According to HSE06+D3, Mo7TeF48 in Im-3m has a theoretical E_gap of 6.28 eV. At the HSE06 hybrid DFT level, Tl3YS3 in P2_1/m shows a theoretical E_gap of 1.53 eV. At the PBE0 level, perovskite barium metastannate shows a theoretical E_gap of 3.33 eV. In the lab, it shows a band gap of 2.99 eV (cubic perovskite, single crystal, 298 K, indirect, melt-grown, undoped, optical absorption). At the HSE06 with spin-orbit coupling level, BaPb3Te4 in R-3m shows a theoretical E_gap of 0.65 eV. According to HSE06 hybrid DFT, Cs2GeTe3O12 in R-3m has a theoretical E_gap of 2.45 eV. According to DFT (PBEsol), rock-salt lanthanum monotelluride has a theoretical E_gap of 0.00 eV. In the lab, it shows a band gap of 0 eV (NaCl type, a metal, no gap). According to HSE06 hybrid DFT, Ca16Bi31SbO64 in Cm has a theoretical E_gap of 2.74 eV. At the HSE06 hybrid DFT level, La2C2Te in C2/c shows a theoretical E_gap of 0.00 eV. According to HSE06 hybrid DFT, CaBeO2 in P2_12_12_1 has a theoretical E_gap of 7.14 eV. According to HSE06 hybrid DFT, Ru2VIn in P4/mmm has a theoretical E_gap of 0.00 eV. According to HSE06 hybrid DFT, Ba2CdAs2 in Ibam has a theoretical E_gap of 1.26 eV. According to HSE06 hybrid DFT, monoclinic rubidium tantalate has a theoretical E_gap of 5.17 eV. At the r2SCAN meta-GGA level, BiMg2VO6 in Cmcm shows a theoretical E_gap of 3.71 eV. At the r²SCANh level, CaCd15Be8O24 in P1 shows a theoretical E_gap of 2.07 eV. At the r2SCAN meta-GGA level, MnNi6Zn in Fm-3m shows a theoretical E_gap of 0.00 eV. At the r2SCAN meta-GGA level, LuBiS3 in R3c shows a theoretical E_gap of 2.25 eV. According to HSE06 hybrid DFT, InAlSe3 in P6_1 has a theoretical E_gap of 2.60 eV. At the HSE06 hybrid DFT level, Sr2CaTi3O9 in P4/mmm shows a theoretical E_gap of 3.36 eV. According to HSE06 hybrid DFT, KAg3Te2 in C2/m has a theoretical E_gap of 0.89 eV. According to DD-r²SCANH with spin-orbit coupling, ZnBeSi2N4 in Pc has a theoretical E_gap of 6.89 eV. According to HSE06 hybrid DFT, Zn8Se7S in F-43m has a theoretical E_gap of 2.39 eV. At the an optimally tuned hybrid with spin-orbit coupling level, schmitterite (uranyl tellurite) in Pbcm shows a theoretical E_gap of 4.28 eV. According to HSE06 hybrid DFT, HgAu2SiSe2S2 in C2 has a theoretical E_gap of 2.34 eV. According to HSE06 hybrid DFT, TlV4O8 in Cm has a theoretical E_gap of 1.64 eV.